Computed values

a bilayer of MoSSe (Se-Mo-S from the bottom) on MoSSe (S-Mo-Se from the bottom) in AbA AbA stacking, under a vertical pressure of 1 GPa, sites lettered from the bottom, anions in capitals / DFT (LDA) (remark: not checked against measurements) / energy (enthalpy) relative to AbA BcB stacking: 102.04 meV per unit cell / interlayer spacing between the facing atomic planes: 3.645 Å